Simulation summary

DFT (LDA) predicts that a 2D form of Pb8S4TeSe3 (remark: doubtful: it includes the strain energy of another functional's geometry) has a ΔE_mix vs. isostructural 2D Pb2SSe and 2D Pb2STe of 0.658 meV per atom.